Computed values

Crystal & Symmetry & System & Method & Shortest B–O bond length at the defect [angstrom] & 2nd shortest d(B–O) at the defect [angstrom] \\
\hline
wurtzite BeO & No. 186 & (B$_{Be}$ + B$_{Be}$) complex, charge state -2, C1 symmetry & PBEsol at r2SCAN's lattice & 1.401 & 1.448 \\